First-principles data

DFT-LDA run on Ag₂Na₄PSb in Amm2, Ge-on-Sb substitution (Ge_Sb), 1/4 substitution (remark: doubtful: the moment doesn't fit the electron count, so bands are partly filled on this k-mesh) finished: net spin moment of the cell = 0.815 μB, largest spin moment on one atom = 0.403 μB
r²SCAN+rVV10 run on Ti₂FeLiO₆ in R3, neutral O monovacancy (V_O) (site 2 of 2), 40-atom supercell (remark: not the ground state) finished: net spin moment of the cell = 18 μB, largest spin moment on one atom = 3.907 μB
DFT-LDA run on zinc-blende BePo in F4̄3m, neutral native Po interstitial (Poᵢ), 32-atom supercell (remark: doubtful: the moment doesn't fit the electron count, so bands are partly filled on this k-mesh) finished: net spin moment of the cell = 0.960 μB, largest spin moment on one atom = 0.173 μB
optB88-vdW+U run on TiZnO₃ in P1̄, neutral Zn monovacancy (V_Zn), 30-atom supercell finished: net spin moment of the cell = 2 μB, largest spin moment on one atom = 0.612 μB